RuC2(100) slab (Pmmn), 5.1 Å film by DFT-r2SCAN => calculated electronic band gap 0.00 eV
CdO (F-43m) by DFT-HSE06 => calculated electronic band gap 0.99 eV; vs expt.: CdO (phase not stated): band gap 0.84 eV (low-temperature data where available)
IrPtSi2(010) slab (P21/m), 5.3 Å film by DFT (LDA) => calculated electronic band gap 0.00 eV
Ga3P2As (P3m1), (11-20) surface, 5.9 Å film by vdW-DF-cx => calculated electronic band gap 0.43 eV
ordered In0.5Al0.5Sb(11-20) slab (R3m), 4.5 Å film by PBE0@PBE => calculated electronic band gap 2.43 eV
Zn3O2S (Imm2), (100) surface, 5.2 Å film by HSE06@PBE => calculated electronic band gap 3.29 eV
Nb2O5 (Pbam) by DFT-PBEsol => calculated electronic band gap 2.43 eV; vs expt.: Nb2O5 (phase not stated): band gap 3.4 eV (n-type)
ordered AlP0.75As0.25 (Cm) by SCAN => calculated electronic band gap 1.78 eV
Ru2GaBi(001) slab (P21), 5.1 Å film by DFT-r2SCAN (remark: doubtful: so small a gap may close between the k-points) => calculated electronic band gap 0.03 eV
Cd2HgSTe2(010) slab (Imm2), 8.9 Å film by DFT-r2SCAN => calculated electronic band gap 1.27 eV
In6Te5S, nanosheet by DFT-PBE => calculated electronic band gap 1.40 eV
BiSbTe3 (C2/m), sheet, 2 layers by HSE06@PBE => calculated electronic band gap 0.84 eV
InN, thin film exposing the (110) face, about 11 Å thick, with Ga for the outermost In by HSE06@PBE => calculated electronic band gap 0.93 eV
PtCu2 (Immm) by RPBE => calculated electronic band gap 0.00 eV
MgZnSi2P4 (P21) by DFT (LDA) => calculated electronic band gap 1.36 eV
Li3ZnSn(11-20) slab (R3m), 6.8 Å film by DFT-PBEsol => calculated electronic band gap 0.00 eV